Computed values

At the r2SCAN+rVV10 level, a film of hexagonal C(0001) on cubic SrZrO3(100) shows a shortest distance across the interface of 3.10 Å and an interface dipole of -0.57 eV.
According to r2SCAN+rVV10, P63/mmc Ru(10-10) on I4/mmm SnF4(001) has a shortest distance across the interface of 2.14 Å and an interface dipole of -2.15 eV.
At the r2SCAN with HSE06 band edges level, the C49-TiSi2–Si(001) interface, with Sc segregation (remark: this method failed its lab check) shows a ΦBn of 0.49 eV and a ΦBp of 0.63 eV.
According to r2SCAN+rVV10 with HSE06 band edges, KAuO2(010) contacted by ThSe(100) (remark: this method failed a lab check: a barrier's change between two metals on one substrate) has a ΦBn of 1.29 eV and a ΦBp of 1.61 eV.
According to r2SCAN meta-GGA, the Ti5Si3–Ge(110) interface has an interface energy of 1.14 J/m^2.
According to r2SCAN meta-GGA, platinum containing dissolved molybdenum at 700 kelvin has a free energy change per solute atom on segregation from the bulk to grain boundaries of 0.051 eV, a grain boundary segregation energy for the lowest-energy site of -0.272 eV and a volume change per solute atom of -0.402 Å3.
According to r2SCAN+rVV10, a film of Cr(110) on tetragonal HfO2(100) (remark: this method failed a lab check: work of separation) has an ideal work of separation (W_sep) of 1.77 J/m^2.
At the r2SCAN with HSE06 band edges level, the Ti2N–GaN(000-1) interface (remark: this method failed its lab check) shows a ΦBn of 1.09 eV and a ΦBp of 2.07 eV.
At the r2SCAN+rVV10 with HSE06 band edges level, RuAl(110) on CaWO4(001) (scheelite structure) shows a ΦBn of 1.38 eV.
At the r2SCAN+rVV10 level, P-4m2 AlGaAs2(100) [zincblende (110)] on P-4m2 Ga2AsP(100) [zincblende (110)] (remark: not checked against measurements) shows a valence band offset Ev(film) − Ev(substrate) of -0.03 eV and a conduction band offset Ec(film) − Ec(substrate) of -0.04 eV.
According to r2SCAN with HSE06 band edges, the CuS2–GaN(0001) interface (remark: this method failed its lab check) has a ΦBn of 0.66 eV and a ΦBp of 2.49 eV.
At the r2SCAN meta-GGA level, S in place of Si at the interface of Ti5Si3(0001) on Si(111) (1.95×10¹⁴ per cm²) (remark: another sort of site lies lower; the contact is strongly strained; a lone dopant may differ; an idealized interface; this method failed its lab check) shows an E_rel of the interface interstitial vs. the main interface site of -0.73 eV, an energy of the interstitial configuration in the interior of the Ti5Si3 layer, measured from the primary interface site of -1.44 eV and a site energy when replacing silicon in the interior of Ti5Si3, with the main interface site taken as zero of 1.51 eV.
At the HSE06 with r2SCAN's spin-orbit shift level, the arsenene/WSi2N4 vdW heterojunction shows a calculated band gap Eg of the bottom layer of 2.730 eV and a calculated band gap Eg of the top layer of 2.117 eV.
At the r2SCAN meta-GGA level, the LaPd5–F-terminated diamond(110) interface shows an interface energy of -3.70 J/m^2.
According to r2SCAN+rVV10, a film of ZrSi2(001) on hexagonal CdS(10-10) (remark: this method failed a lab check: work of separation) has an ideal work of separation (W_sep) of 0.97 J/m^2.
At the a dielectric-dependent hybrid + SOC level, the junction between SrTiO3 and BaHf0.25Ge0.75O3, (001) orientation, at the in-plane lattice constant of NdGaO3 (remark: this method failed a lab check: barrier for electrons) shows a conduction band offset Ec(second layer) − Ec(first layer) of 0.096 eV.